Computed values

Within mBEEF, Ta4VMo (P4/mmm, no. 123) (remark: doubtful: it includes the strain energy of another functional's geometry) is found to have a ΔEf of -0.06 eV atom⁻¹.